Calculations on the (010) surface of BaSrZnAs2 (space group Cmc21) (ending in Ba over As, from the bulk band edges) with r2SCAN+rVV10 yield an E_vac − E_VBM of 2.53 eV. With HSE06 hybrid DFT, we obtain for a (111)-oriented surface of Ba2Nb6O15(TeO3)2 (space group No. 12) (O-terminated, with O, Te, O, Ba and O beneath, from the bulk band edges) an E_vac − E_VBM of 8.06 eV. With HSE06 hybrid DFT, we obtain for a (10-11)-oriented surface of Cs3Zr7BCl20 (space group No. 167) (terminated by Cl (out of ZrCl3), with 2 Cl (out of ZrCl4), ZrCl (out of ZrCl3), Cl, Zr, Cl, 2 Cl and Zr beneath, from the bulk band edges) an E_vac − E_VBM of 5.28 eV. With r2SCAN meta-GGA, we obtain for a (100)-oriented surface of Ag5SbS4 (space group No. 36) (S-terminated, with 2 Ag beneath, from the bulk band edges) an E_vac − E_VBM of 5.31 eV. Calculations on the (001) surface of CuFeO(PO4) (space group Pnma) (ending in 2 O over Fe, from the bulk band edges) with r2SCAN+U yield an E_vac − E_VBM of 6.37 eV. With HSE06 hybrid DFT, we obtain for a (01-11)-oriented surface of hexagonal perovskite Ba5Ta4O15 (Ba-terminated, with O beneath, from the bulk band edges) an E_vac − E_VBM of 5.55 eV. With r2SCAN+rVV10, we obtain for a (100)-oriented surface of PbTe2 (space group No. 205) (Te-terminated, with Pb beneath, from the bulk band edges) an E_vac − E_VBM of 4.19 eV. With HSE06 hybrid DFT, we obtain for a (011)-oriented surface of BaTeSe3 (space group No. 62) (terminated by half a plane of Te, with Se beneath, from the bulk band edges) an E_vac − E_VBM of 5.70 eV. Calculations on a (10-1)-oriented surface of CaFeO2Cl (space group No. 12) (Cl-terminated, with FeO2 beneath, from the bulk band edges) with r2SCAN+U yield an E_vac − E_VBM of 6.35 eV. Calculations on the (011) surface of LaY7O12 (space group I212121) (ending in Y over O, from the bulk band edges) with r2SCAN meta-GGA yield an E_vac − E_VBM of 4.96 eV. With r2SCAN+rVV10, we obtain for a (-211)-oriented surface of AgCu3In4Te8 (space group No. 1) (terminated by half a plane of Te, with 2 Te beneath, from the bulk band edges) an E_vac − E_VBM of 4.91 eV. Calculations on a (10-10)-oriented surface of LiMg4Os2H13 (space group No. 194) (terminated by half a plane of Mg4H6, with 4 H beneath, from the bulk band edges) with HSE06 hybrid DFT yield an E_vac − E_VBM of 5.67 eV. With HSE06 hybrid DFT, we obtain for a (10-11)-oriented surface of Mg2ZnO3 (space group No. 164) (terminated by half a plane of Zn, with O beneath, from the bulk band edges) an E_vac − E_VBM of 5.97 eV. Calculations on a (103)-oriented surface of BiOSe (space group No. 139) (OSe-terminated, with 2 Bi beneath, from the bulk band edges) with HSE06 hybrid DFT yield an E_vac − E_VBM of 5.24 eV. Calculations on a (101)-oriented surface of GaAl2N3 (space group No. 8) (Al3N3-terminated, with Ga2AlN3 beneath, from the bulk band edges) with HSE06 hybrid DFT yield an E_vac − E_VBM of 6.58 eV. Calculations on a (110)-oriented surface of RhAsO4 (space group No. 109) (terminated by 2 O, with RhAs beneath, from the bulk band edges) with HSE06 hybrid DFT yield an E_vac − E_VBM of 7.46 eV. With r2SCAN+rVV10, we obtain for the (011) surface of CsAuTe (space group Pmma) (ending in Te over Cs, from the bulk band edges) an E_vac − E_VBM of 4.13 eV. Calculations on a (010)-oriented surface of Rb4B9S9 (space group No. 2) (Rb3S-terminated, with S beneath, from the bulk band edges) with HSE06 hybrid DFT yield an E_vac − E_VBM of 5.18 eV. With HSE06 hybrid DFT, we obtain for a (011)-oriented surface of AsTeS3 (space group No. 14) (S-terminated, with Te beneath, from the bulk band edges) an E_vac − E_VBM of 5.30 eV. Calculations on a (110)-oriented surface of Ag3Sn2Ge3P6 (space group No. 217) (terminated by half a plane of Ag, with Ag2Sn2P2 beneath, from the bulk band edges) with r2SCAN meta-GGA yield an E_vac − E_VBM of 4.30 eV. With HSE06 hybrid DFT, we obtain for a (01-12)-oriented surface of Ca4RuO6 (space group No. 167) (terminated by half a plane of Ca, with O beneath, from the bulk band edges) (remark: The ionisation energy lies outside the usual range, so it may be wrong) an E_vac − E_VBM of 1.26 eV. With r2SCAN meta-GGA, we obtain for a (101)-oriented surface of Ba6Fe8S15 (space group No. 87) (Fe-terminated, with 3 S beneath, from the bulk band edges) an E_vac − E_VBM of 4.98 eV. Calculations on the (001) surface of K2CuNbS4 (space group Fddd) (ending in K over 2 S, from the bulk band edges) with r2SCAN+rVV10 yield an E_vac − E_VBM of 4.85 eV. With r2SCAN meta-GGA, we obtain for a (010)-oriented surface of InAsO4·H2O (space group No. 2) (terminated by H (out of OH), with O, H, O (out of OH) and In beneath, from the bulk band edges) an E_vac − E_VBM of 7.11 eV. With r2SCAN meta-GGA, we obtain for a (100)-oriented surface of La2(SO4)3 (space group No. 15) (terminated by half a plane of O, with S beneath, from the bulk band edges) an E_vac − E_VBM of 9.38 eV. With r2SCAN meta-GGA, we obtain for a (110)-oriented surface of BeSiAsP (space group No. 24) (BeSiP2-terminated, with BeSiAs2 beneath, from the bulk band edges) an E_vac − E_VBM of 5.52 eV. Calculations on a (110)-oriented surface of MgRuO4 (space group No. 13) (terminated by 4 O, with Mg2Ru2 beneath, from the bulk band edges) with HSE06 hybrid DFT yield an E_vac − E_VBM of 7.21 eV. With r2SCAN+rVV10, we obtain for a (101)-oriented surface of ZrS3 (space group No. 11) (S-terminated, with S and ZrS beneath, from the bulk band edges) an E_vac − E_VBM of 6.08 eV. With r2SCAN meta-GGA, we obtain for a (101)-oriented surface of BaMgSi (space group No. 62) (Ba-terminated, with BaSi beneath, from the bulk band edges) an E_vac − E_VBM of 2.18 eV. With r2SCAN meta-GGA, we obtain for a (101)-oriented surface of GaAl2P3 (space group No. 9) (GaAl2P3-terminated, with GaAl2P3 beneath, from the bulk band edges) an E_vac − E_VBM of 5.83 eV. Calculations on a (010)-oriented surface of Cs3MnO3 (space group No. 2) (Cs-terminated, with Cs and 2 O beneath, from the bulk band edges) with r2SCAN+U (remark: The ionisation energy lies outside the usual range, so it may be wrong) yield an E_vac − E_VBM of 1.28 eV. With r2SCAN meta-GGA, we obtain for the (001) surface of SnP2O7 (space group P-1) (ending in O over PO, from the bulk band edges) an E_vac − E_VBM of 8.66 eV.